Calculated properties

trigonal SbGaSO6 [P312] by PBEsol → Debye temperature from elastic wave velocities 473.7 K
LiTaRuPb [F-43m] by SCAN → volume per atom 15.9 Å3/atom